NiFe (R-3m) by DFT-r2SCAN => density of states within about 0.2 eV of the Fermi level 0.923 states/eV per atom, mean Fermi velocity 3.653 10⁵ m/s, spin polarisation near the Fermi level -70.28 %, largest spin moment on one atom 2.871 μB; vs measured: Fe0.5Ni0.5 (alloy, Fm-3m): ordered moment 2.54 μB (single crystal, for Fe, 300 K, disordered, neutron scattering)
IrPd2NiGe2 (P4/nmm, No. 129) by PET-OMat-S (machine-learned potential) => bulk modulus 159 GPa